{"compound": "α-cristobalite SiO2(101) with 4.9 single silanols per nm²", "system": "reaction O-AlMe(OiPr)* + H → O-Al(OiPr)* + CH4 (ligand's removal by a hydrogen atom; following O-H* + AlMe2(OiPr) → O-AlMe(OiPr)* + CH4; the grafted Al is bonded to one O and one OH of the surface), 1.63 nm² cell", "method": "ωB97M-V//r²SCAN+rVV10", "remark": "not checked against measurements", "activation barrier (from the adsorbed state) [eV]": 0.94, "transition-state energy (relative to the separated reactants) [eV]": 1.06, "reverse barrier (from the adsorbed products) [eV]": 1.95, "overall barrier (largest rise from any state to a later one, desorption included) [eV]": 1.06}
{"compound": "Si(100)-2×1:Cl, with a single Cl on every dimer atom", "system": "reaction Cl* + PH2(tBu) → PH(tBu)* + HCl (PH2(tBu) = (tert-butyl)phosphine), 1.18 nm² cell", "method": "ωB97M-V//r²SCAN+rVV10", "remark": "r2SCAN+rVV10 missed its lab check on barriers; a higher saddle may lie on the way; the saddle may be that of another motion", "activation barrier (from the adsorbed state) [eV]": 1.23, "transition-state energy (relative to the separated reactants) [eV]": 0.90}